Computed values

Calculations on a surface O atom (bonded to In, and to Ta of the adsorbate; 1.0 Å above the adsorbate-free surface's top heavy atom) beside reacted TaCl5 (split into Cl4Ta (on In and O) and Cl (on In)) on bare (111) surface of cubic bixbyite In2O3 (surface concentration Γ = 0.56 nm⁻²) with HSE06 ΔSCF on r2SCAN+rVV10 geometries (remark: its lab check passed, but had no case like this; other products may be lower) yield an O 1s core ionization energy (relative to the vacuum level of the surface with no adsorbate, calibrated using one experimental peak) of 535.60 eV and an O 1s binding energy shift relative to the substrate peak of 0.70 eV.

With DFT-HSE06, we obtain for a regular Si atom (as a self-trapping site) near the interface of SiO2 on Si(001) (model 3) (distance to interface 2 = 4.1 Å, in a-SiO2, O coordination number 4) (remark: one site in one model; shallow levels aren't counted) a single stable charge state over the full range of EF in the Si gap of 0.00 e.

With DFT-r2SCAN, we obtain for Ge_Zr in ZrN in Fm-3m a q_Bader(Ge) of 1.09 e, a local magnetic moment on Ge of 0 μB, a relaxation volume ΔV_rel of 1.5 Å^3 and a minimum Ge-N distance of 2.30 Å.

With DD-PBE0 on HSE06 geometries, we obtain for the (N_As + O_As) complex in GaAs (charge 0, spin 1/2, about Cs symmetry, nucleus: Ga with 1 N at 2.07 Å and 2 As at 2.55 Å, with the most spin) (remark: this charge is never the stable one; the isotropic part lacks core polarization) a gallium-69 contact hyperfine constant of 2100 MHz and a dipolar hyperfine coupling T(⁶⁹Ga) (A∥ = A_iso + 2T) of 62.6 MHz.

With r2SCAN-D4/SMD//B3LYP-D4, we obtain for the Si-Si bond-breaking attack of HF2⁻(aq) on the SiF3-SiH2SiH3 cluster model of silicon (explicit solvation by 3 further H2O, 1 mol dm⁻³ etchant, by an associative mechanism) (remark: this method missed its lab check) a ΔG of the reactant complex vs. separated reactants (25 °C) of 17.4 kJ/mol, a relative Gibbs energy of intermediate 1 (adduct, 25 °C, separated reactants = 0) of -19.4 kJ/mol, a G(TS2) − G(separated reactants) for the Si–F bond-forming and H-transfer step at 25 °C of -1.8 kJ/mol, a relative Gibbs energy of the adduct INT2 (25 °C, separated reactants as zero) of -18.1 kJ/mol, a Gibbs energy of the third transition state relative to the separated reactants (Si-Si breaks and H transfer, 25 °C) of 26.6 kJ/mol and a Gibbs energy ΔG of the post-reactive complex relative to the reactants at infinite separation (25 °C) of -148.7 kJ/mol.

Calculations on interstitial Au in ZrSiO4 in I41/amd with DFT-HSE06 (remark: a lower state may be missing; spin-orbit coupling matters here, and is left out; the carriers may be the host's own; less sure for a partly filled d or f shell; the host's gap may be too narrow; this method missed its lab check) yield a (3+/2+) triple donor level above the valence band of 1.24 eV, a (3+/2+) triple donor level below the conduction band of 5.21 eV, a (2+/1+) double donor level above the valence band of 1.65 eV and a (2+/1+) double donor level below the conduction band of 4.81 eV.

Calculations on the first TS of the aqueous TaO(OH)2-OTaO(OH)2 + H3PO4 reaction (Ta-O bond breaking, cluster model of Ta2O5) (1 further explicit water, etchant at 1 mol/L, a path on which the metal first binds the new group; at this point: Ta-O forms) with ωB97M-V/SMD//B3LYP-D4 yield a Wiberg bond index (WBI) for the Ta-O bond to the departing group of 0.89, an intrinsic atomic orbital partial charge on the central tantalum atom of 2.00 e, an intrinsic atomic orbital (IAO) charge of the departing oxygen of -0.83 e and a Wiberg index of the developing Ta···O bond of 0.14.

With r2SCAN+rVV10, we obtain for SrHfO3 (perovskite, 8 f.u. cell, 1 Zn in place of Hf, 2 La in place of Sr) (most stable configuration found, fully relaxed cell, P1 symmetry) (remark: not checked against measurements) a mean zinc–ligand distance of 2.111 Å, a shortest bond distance involving zinc of 2.073 Å, a CN_eff(Zn) of 5.9, a greatest distance of any Zn atom from its ideal site of 0.04 Å and a greatest distance of any O atom from its ideal site of 0.54 Å.

Calculations on the reaction Hf(HCOO)4* → Hf vacancy + Hf(HCOO)4(g) at a top Hf atom (originally bonded to 6 F) on amorphous form of HfOF2 (cell area 1.39 nm²) with r2SCAN+rVV10 (remark: not checked against measurements; one site of one small amorphous model) yield a desorption energy of the volatile etch product of 4.42 eV.

Calculations on a Zn atom (bonded to 4 O at 1.99 to 2.10 Å) in amorphous In-Zn oxide (In:Zn = 1:2) (defect-free, quenched sample 6) with LAK on r2SCAN geometries (remark: such values missed their lab check; a learned potential made the glass) yield a QCC C_Q for Zn-67 of 15.8 MHz.

Calculations on a surface Hf atom (bonded to 6 O, and to O of the adsorbate; 1.6 Å below the adsorbate-free surface's top heavy atom) beside reacted CO2 (turned into CH2NO2 (with NH2 from the slab, on Hf)) on aminated monoclinic HfO2(001) with 3.8 × 10¹⁴ cm⁻² bridging NH2 and 3.8 × 10¹⁴ cm⁻² bridging OH (surface concentration Γ = 0.95 nm⁻²) with r2SCAN+rVV10 (remark: the surface is metastable, as it has a lower form; other products may be lower) yield a length of the shortest hafnium–oxygen bond of 2.02 Å, a longest Hf–O bond length of 2.23 Å and a d(Hf–O_ads) of 2.22 Å.

Calculations on an isolated 1.09 nm thick (112) slab of NbP in I41md (10 atomic planes, asymmetric terminations, Nb-terminated upper surface with an ordered array of 3.4 O adatoms per nm², 300 K, current parallel to [1-10], site-projected within atomic spheres) with DFT-r2SCAN yield a fraction of the ballistic conductance carried by layer 6 from the top (P) of 1.0 %, a fraction of the ballistic conductance carried by layer 7 from the top (Nb) of 12.9 %, a fraction of the ballistic conductance carried by layer 8 from the top (P) of 1.0 %, a fraction of the ballistic conductance carried by layer 9 from the top (Nb) of 36.5 % and a fraction of the ballistic conductance carried by layer 10 from the top (P) of 2.2 %.

Calculations on Ru60Al15C25 in amorphous form (liquid-quenched) with r2SCAN on PBEsol geometries (remark: some light atoms bonded to each other; not fully relaxed; a learned potential made the glass) yield a density of states at the Fermi level of 0.65 states/(eV atom).

Calculations on the (Si_N + H_i) complex in β-Si3N4 (N site surrounded by 3 Si atoms averaging 1.74 Å away, m_tot(q = +2) = 0 μB, m_tot(q = +1) = 1 μB, q = +2 not in its ground-state configuration) with DD-r2SCAN + one-dimensional multiphonon theory with HSE06 coupling (remark: one charge is never the lowest (negative U); the pair isn't bound at some charges; such values missed their lab check badly, and real capture can be far faster) yield a direct multiphonon hole capture cross-section at 300 K, charge state +1 of 6.1e-19 cm².

With rev-vdW-DF2, we obtain for the decomposition of adsorbed SiCl4 to adsorbed SiCl3 and adsorbed Cl on silicon-terminated TaSi2(10-12) with 11.8 preadsorbed silicon atoms per square nanometer (A = 1.53 nm²) (remark: this method missed its lab check on clean surfaces' barriers; DFT didn't follow the whole path; it binds differently on the clean surface) a ΔETS relative to the clean surface (gas-phase reference for both) of -0.03 eV.

Calculations on the band of the rock of CH3 bonded to C (mixed with the C-C stretch of CH3 bonded to C; the highest in wavenumber of 3 such; one mode per cell) at the reacting site before the step O-H* + O-SiH2(NHtBu)* → (O)2SiH2* + tBuNH2 (earlier: SiH2(NHtBu)2 binds at O-H and loses NHtBu as tBuNH2) on amorphous InGaZnO4 with 6.9 OH per nm² (1.2 nm² cell) with rev-vdW-DF2 (remark: such values missed their lab check in r2SCAN+rVV10; one small patch, and a learned potential made the glass) yield a band position (harmonic approximation) of 1187 cm-1.

Calculations on the reaction Rh(C2H4)2(acac)* → Rh(C2H4)2* + acac* on Rh(111) precovered with 5.1 C2H5 per nm² (1.57 nm² cell, acac: acetylacetonate) with rev-vdW-DF2 (remark: DFT didn't follow the whole path) yield a Rh–O distance in the transition state, breaking bond of 2.67 Å, an imaginary frequency of the transition state (magnitude, rigid slab) of 75 cm-1, a Bader charge on the adsorbate in the transition state (net) of -0.24 e and a zero-point energy contribution to the forward activation barrier of -0.09 eV.

With ωB97M-V/SMD//B3LYP-D4 with 12 explicit outer waters plus a DLPNO-CCSD(T) correction found without them, we obtain for the deprotonation of [Pd(C2O4)(H2O)2] to [Pd(C2O4)(OH)(H2O)]⁻ and H⁺ in aqueous solution (ligand, in any protonation state: oxalate) (remark: the same calculation in ωB97M-V/SMD missed its lab check; the method's mean absolute error on like measurements is 1.9 log units) a pKa (25 °C) of 8.9.

With PBEsol ΔSCF on r2SCAN geometries, we obtain for a Ti atom (bonded to 5 O at 1.75 to 2.18 Å and 1 N at 2.06 Å; bonded to the added O; 1.9 Å into the amorphous Al2O3 from the electrode's outer plane) at interstitial O (1.7 Å into the amorphous Al2O3 from the electrode's outer plane) in a stack of amorphous Al2O3 layer between (001)-oriented TiN electrodes with an additional 5.2 oxygen atoms per square nanometre (remark: atoms' shifts narrowly missed their lab check; one small model of the interface; the stack has a lower, rebuilt form; includes a wider rearrangement of the stack; atoms move off their sites; a final state screened by an electron from the metal, up to 1 eV under the poorly screened one) a Fermi-level-referenced Ti 2p3/2 binding energy (calibrated with one measured line) of 456.63 eV, a Ti 2p core-level shift relative to the mean binding energy inside the defect-free electrode of 1.15 eV, an initial-state (IS) core-level shift ΔEIS of Ti 2p, with the mean binding energy inside the electrode of the defect-free system taken as zero of 0.54 eV and a final-state contribution to the Ti 2p core-level shift relative to the mean line inside the electrode without the defect of 0.61 eV.

With PBE0-D3(BJ) on r2SCAN+rVV10 geometries, we obtain for one Xe atom in amorphous SiBCN with 8 at.% H (Si28B24N54C8H10 model) (remark: not checked against measurements; the glass is a bond-switching model; in some cells counted from a lower form of the glass) an insertion energy at the most favorable site (from the gas phase, negative when bound, median across 5 cells) of -0.34 eV.

With HSE06 on r2SCAN geometries, we obtain for interstitial Rh in amorphous Zn2SiO4 (charge q = +1, EF − E_VBM = Eg/2, mean of the per-cell minimum-energy sites) (remark: not checked against measurements; a learned potential made the glass) a solution energy referenced to the isolated Rh atom of -3.37 eV.

With DFT-r2SCAN, we obtain for a Zn atom (bonded to 4 O; 2.69 Å from the defect) at interstitial H (charge -1; as a hydroxyl; nearest metals Zn at 2.4 Å, Zn at 2.6 Å, Zn at 2.7 Å, Zn at 2.7 Å and Zn at 2.7 Å) in non-crystalline Ga-Zn oxide of metal composition Ga:Zn = 1:5 (remark: such values missed their lab check; a learned potential made the glass; metals trap two of the electrons, and in HSE06 such forms are almost never as stable as charge +1; includes a lasting rearrangement of the glass; the sign means little, as η is near 1) a QCC C_Q for Zn-67 of 29.9 MHz and an EFG asymmetry parameter η of 0.95.

Calculations on the reaction SiHI3* → SiHI2* + I* on Si-terminated Mo5Si3(110) with harmonic transition-state theory on r2SCAN+rVV10//rev-vdW-DF2 (remark: the same calculation in rev-vdW-DF2 missed its lab check on barriers; it probably has a faster way to split; DFT didn't follow the whole path) yield a log10 of the rate constant of the forward reaction in s⁻¹ at 200 °C of 10.0, a log10 of the rate constant of the forward reaction in s⁻¹ at 300 °C of 10.4, a log10 of the rate constant of the forward reaction in s⁻¹ at 400 °C of 10.7, a log10(k_rev/s⁻¹) at 300 °C, per site at unit coverages of -10.5 and a log10 of the probability of reaction per surface impingement from the gas at 300 °C of -0.1.

Calculations on a shorted capacitor of polar (Pca21) HfO2 (001) between Ta(110) electrodes (8 cation planes thick, bcc Ta strained to fit the film, abrupt single-domain model, polarization counted from cubic fluorite) with RPBE on r2SCAN+rVV10 geometries (remark: the same calculation in r2SCAN+rVV10 missed its lab check; includes any change in the interface's bonding) yield an electron barrier change ΔΦn upon polarization switching (away from the electrode minus toward it) of -0.68 eV.